Calculations on Pt substituting for Ir in Ru4Ir [R-3m] (1 in 7) with PBEsol yield a substitution energy of 0.12 eV.